Computed values

hybrid DFT (HSE06) gives Ge2 Se1 Te1 (No. 166) a magnetic moment per atom of 0.00 μB/atom. DFT (r2SCAN) gives Au6 Cd1 In1 (No. 38) a magnetic moment per atom of 0.00 μB/atom.